First-principles data

Mg5 Pt1 Zn4 in #123, substitutional Li on the Mg site (next to 6 Mg and 8 Zn), site fraction 1/20
functional: DFT (r2SCAN)
mean distance between the dopant and its 14 nearest neighbours: 2.941 Å
ΔV_atom/V_atom: -0.791 %

Ca3 Mg1 Sr1 in #221, substitutional Eu on the Sr site, site fraction 1/6
functional: DFT (PBEsol)
mean distance between the dopant and its 14 nearest neighbours: 3.857 Å
ΔV_atom/V_atom: -1.015 %

As2 Cs5 Cu1 in #166, substitutional Ba on the Cs site (14-fold site), site fraction 1/20
functional: hybrid DFT (HSE06)
remark: doubtful: a label or description may not fit the structure that was computed
mean distance between the dopant and its 14 nearest neighbours: 4.140 Å

Au4 In1 Zn3 in #51, substitutional Pb on the In site, site fraction 1/4
functional: DFT (PBEsol)
mean distance between the dopant and its 14 nearest neighbours: 3.098 Å
ΔV_atom/V_atom: 2.337 %

Al4 Li3 Mg1 in #115, substitutional Zn on the Li site (14-fold site), site fraction 1/12
functional: DFT (PBEsol)
remark: doubtful: the cells may differ in a second way, such as a distortion that only some of them made, so their differences needn't come from the stated change
mean distance between the dopant and its 14 nearest neighbours: 2.959 Å

Ag2 Mo5 in #139, substitutional Zn on the Ag site, with 10% zinc
functional: DFT (r2SCAN)
remark: doubtful: the cells may differ in a second way, such as a distortion that only some of them made, so their differences needn't come from the stated change
mean distance between the dopant and its 14 nearest neighbours: 2.981 Å

A15 V3Pd in #223, substitutional Zn on the vanadium site, with 16.7% zinc
functional: DFT (r2SCAN)
mean distance between the dopant and its 14 nearest neighbours: 2.763 Å
ΔV_atom/V_atom: 0.076 %

A15 Mo3Ir, substitutional Ta on the Mo site, with 4.17% tantalum
functional: DFT (r2SCAN)
remark: doubtful: the cells may differ in a second way, such as a distortion that only some of them made, so their differences needn't come from the stated change
mean distance between the dopant and its 14 nearest neighbours: 2.907 Å